Simulation summary

When a substitutional Bi atom (Bi_Te) in t-tellurium (doped with 11.1% bismuth and biaxially strained by +1.6% in the (0001) plane) is calculated with rev-vdW-DF2, the length of lattice vector c is 5.840 Å, the average distance from the dopant site to its 2 nearest neighbors is 3.058 Å and the relative change in mean atomic volume is -1.640 %. We ran rev-vdW-DF2 on WNbTe₄ (space group P6̄m2, No. 187) and found that its cell parameter a is 3.600 Å. We ran DFT (PBE) on substitutional Mn on the Ti site (Mn_Ti) in TiZrHfN₃ (space group P3m1, No. 156) (1-in-4 replacement) (remark: doubtful) and found that its DOS near EF (about ±0.4 eV) is 0.388 states/eV per atom. We ran PBE+D3(BJ) on a 2D form of In₂TeSe (space group R3m, No. 160) (layer count 2) and found that its energy of cleavage is 0.32 J m-2. We ran DFT (PBEsol) on Si₇C₃Ge₄ (space group Imm2, No. 44) and found that its formation energy from the elements is 0.26 eV atom⁻¹. We ran SevenNet-0 (machine-learned potential) on NiZrSi₂ (space group Pmn2₁, No. 31) and found that its volume is 14.4 Å3/atom. Experiment gives Nb0.5Ta0.5 (alloy, Im-3m) a Debye temperature of 261 K. We ran DFT (PBE) on NbTa (space group Pm3̄m, No. 221) and found that its vt (polycrystal) is 1.996 km s⁻¹ and its θD from elastic constants is 255.0 K. We ran GLLB-SC on HZO (space group I4̄m2, No. 119) and found that its CBM effective mass is 0.82 m_e. We ran HSE06 hybrid DFT on a (112̄0) slab of Zn₂STe (space group P3m1, No. 156) (6.1 Å slab) and found that its theoretical Eg (direct) is 3.157 eV. When zinc blende SiGe (space group F4̄3m, No. 216) is calculated with DFT-LDA, the longitudinal wave speed cL in a polycrystal is 6.368 km s⁻¹, the vt (polycrystal) is 3.801 km s⁻¹ and the θD from elastic constants is 453.2 K. We ran r2SCAN meta-GGA on a neutral S-on-Pt antisite (S_Pt) in PtSnS₃Se (space group Ima2, No. 46) (vs. pure elements, 24 atoms/cell) and found that its E_f is 3.16 eV. When a (112̄0) slab of CdPbSeTe (space group R3m, No. 160) (4.4 Å slab) is calculated with SevenNet-0 (machine-learned potential), the surface energy is 0.09 J m-2. When a (010) slab of GeSiO₄ (space group Cmmm, No. 65) (9.2 Å slab) is calculated with HSE06@PBE, the theoretical energy band gap is 3.89 eV. As measured, CdTe (F-43m) has an ionisation energy of 5.7 eV. When the (10-10) surface of wurtzite CdTe (space group P63mc) (8.1 Å film) is calculated with DFT (PBE), the ionisation energy is 5.34 eV. We ran PBE+D3(BJ) on a 2D form of SnZrS₄ (space group P2/m, No. 10) (1-layer) and found that its formation energy from the elements is -0.96 eV atom⁻¹. When a 2D form of Sn₂PbO₃ (space group P2₁/m, No. 11) (1-layer) is calculated with DFT-LDA (remark: doubtful: it includes the strain energy of another functional's geometry), the formation energy from the elements is -1.36 eV atom⁻¹. When a neutral Zr vacancy (V_Zr) (site 2 of 2) in TiZr₂HfN₄ (space group R3m, No. 160) (periodic cell with 32 atoms) is calculated with DFT (PBEsol), the mean outward relaxation of the nearest neighbours around the defect is 0.068 Å and the max. displacement of host atoms is 0.085 Å. When a substitutional Al atom (Al_Ge) in lonsdaleite germanium (doped with 2.08% aluminum and biaxially strained by +2.4% in the (0001) plane) is calculated with SCAN, the theoretical ε(lowest unoccupied) − ε(highest occupied) is 0.000 eV. We ran DFT (PBE) on a neutral Te-on-Sb antisite (Te_Sb) (site 1 of 4) in a sheet of Sb₄S₃SeTe₂ (periodic cell with 20 atoms) (remark: doubtful) and found that its workfunction is 4.40 eV. When a 2D form of HfSeS (space group P3m1, No. 156) (layer count 2) is calculated with PBE+D3(BJ), the average nearest-neighbor distance ⟨dNN⟩ is 2.586 Å, the out-of-plane distance between the outermost atoms is 9.028 Å and the mean interlayer distance is 5.911 Å. We ran HSE06@PBE on a (010) slab of SnGeO₄ (space group Cmmm, No. 65) (13.3 Å slab) and found that its ionisation energy is 8.81 eV. We ran r2SCAN meta-GGA on the (010) surface of Ta2W2Mo (space group Fmm2) (4.6 Å film) (remark: doubtful) and found that its DOS near EF (about ±0.2 eV) is 1.158 states/eV per atom. As measured, NiCoFe (Fm-3m) has a Poisson's ratio of 0.35 (polycrystal). We ran PET-OMat-S (machine-learned potential) on NiCoFe (space group P3m1, No. 156) and found that its elastic stiffness constant C44 is 42.48 GPa, its polycrystalline Poisson's ratio ν (Hill average) is 0.348, its longitudinal wave speed cL in a polycrystal is 5.316 km s⁻¹, its vt (polycrystal) is 2.569 km s⁻¹ and its θD from elastic constants is 385.4 K. When a (100) slab of WTa (space group Cmmm, No. 65) (8.0 Å slab) is calculated with r2SCAN meta-GGA, the average nearest-neighbor distance ⟨dNN⟩ is 2.677 Å, the distance between the top and bottom atomic planes of the slab is 6.268 Å and the shortest interatomic distance is 2.615 Å.